First-principles data

- lone strontium adatom on suspended monolayer 1H-MoTe$_2$ with a molybdenum monovacancy, where it lands: r2SCAN+rVV10 Q$_B$(Sr) 1.44 e, shortest Sr–Te interatomic distance 3.04 Å